DFT results

[rev-vdW-DF2//r2SCAN+rVV10] CH4 adsorbed on amorphous SiO2 with 4.1 F per nm², adsorbed without dissociation, 0.69/nm² (remark: not checked against measurements; one small patch, and a learned potential made the glass; the surface is metastable, as it has a lower form): binding energy to the surface (negative if bound) = -0.19 eV
[ωB97M-V//r2SCAN+rVV10] Si2Cl6 on H-terminated Si(110), all top-layer Si dangling bonds capped by H, adsorbed without dissociation, 0.80/nm² (remark: not checked against measurements): binding energy to the surface (negative if bound) = -0.48 eV